C12H8N4O (Fdd2, orthorhombic) by r²SCAN+rVV10 => n-type DOS effective mass 11 m_0, N_c at 300 K 9.2e+20 cm^-3, splitting between the lowest and second-lowest conduction bands 0.00 eV, hole effective mass m_h* 14 m_0, effective hole mass for density of states calculations 13 m_0, valence-band effective DOS at 300 K 1.2e+21 cm^-3
K2TlMnI6 (P1, triclinic) by r²SCAN+U+rVV10 => magnetic polarization J 0.12 T, P(E_F) -19 %
Ca3MnO4 (C2/m, monoclinic) by r²SCAN+U => elastic stiffness C11 229 GPa, elastic stiffness C12 72.2 GPa, elastic stiffness C13 72.3 GPa, elastic stiffness C22 228 GPa, elastic stiffness C23 78.0 GPa, elastic stiffness C33 223 GPa
NaTl2PuCl6 (P21/c, monoclinic) by HSE06 => computed direct gap E_g^dir 3.74 eV